According to DD-r2SCANH with spin-orbit coupling, As4S3 (space group P21/m, monoclinic) has a calculated band gap of 3.33 eV.
According to DFT-HSE06, CsTaB2O6 (space group Pmn21, orthorhombic) has a calculated band gap of 4.97 eV.
According to DFT-HSE06, CdBe5Se6 (space group P-4m2, tetragonal) has a calculated band gap of 2.47 eV.
According to DFT-r2SCAN, CsTaAs2 (space group I-42d, tetragonal) has a calculated band gap of 0.27 eV.